First-principles data

When the (10-10) surface of Mn2Ga2Ge [P-3m1] (10.6 Å film) is calculated with PBEsol+DMFT, the largest lasting moment of a d shell in the paramagnet is 3.262 μB and the largest instantaneous moment of a d shell is 3.449 μB.